DFT results

At the r2SCAN+rVV10 with HSE06 band edges level, Bi(0001)/SnO₂(110) shows an electron barrier of -0.474 eV. According to r2SCAN with HSE06 band edges, an YSi contact on CdZnTe₂(110) (remark: this method failed a lab check: a barrier's change between two contacts on one III–V crystal; this method failed a lab check: a barrier's change between two nitrides or other such compounds on Si or Ge) has an electron barrier of 0.234 eV and a hole barrier of 1.24 eV. According to r2SCAN+rVV10 with HSE06 band edges, Mg(0001) deposited on La₂O₂Te(101), coincidence cell 4 (remark: this method failed a lab check: a barrier's change between two metals on one substrate) has an electron barrier of 1.43 eV and a hole barrier of 1.19 eV. At the r2SCAN+rVV10 with HSE06 band edges level, TaN(10-11) [P-6m2] deposited on ZnSiAs₂(110), coincidence cell 2 (remark: this method failed a lab check: a barrier's change between two metals on one substrate) shows an electron barrier of 1.12 eV and a hole barrier of 0.575 eV. According to r2SCAN+rVV10 with HSE06 band edges, RuB₂(001) deposited on WS₂(0001) (remark: this method failed a lab check: a barrier's change between two metals on one substrate) has an electron barrier of 0.389 eV and a hole barrier of 1.11 eV. According to r2SCAN+rVV10 with HSE06 band edges, Cu(100) deposited on La₂Si₂O₇(001) (remark: this method failed a lab check: a barrier's change between two metals on one substrate) has an electron barrier of 2.68 eV and a hole barrier of 4.27 eV. According to r2SCAN+rVV10 with HSE06 band edges, TiSe₂(0001) deposited on Ag₂BaSnSe₄(001) (remark: this method failed a lab check: a barrier's change between two metals on one substrate) has an electron barrier of 0.825 eV and a hole barrier of 0.0476 eV. At the r2SCAN+rVV10 with HSE06 band edges level, Au(100) deposited on SrBi₂O₄(100) (remark: this method failed a lab check: a barrier's change between two metals on one substrate) shows an electron barrier of 1.80 eV and a hole barrier of 1.74 eV.